{"compound": "RaBaPo2", "space_group": "#166", "method": "r²SCAN, Reuss's bound at 300 K", "B_R (300 K, r2SCAN) [GPa]": 25.2}
{"compound": "α-Se2Br2", "method": "r²SCAN+D4", "net magnetic moment μ [μB per atom]": 0.00}
{"compound": "LiCo2CrO4", "space_group": "P-1", "method": "r²SCAN+U", "heat of formation [eV per atom]": -1.78}
{"compound": "KSbF6", "space_group": "#148", "method": "DD-r²SCANH with spin-orbit coupling", "computed band gap [eV]": 11.90}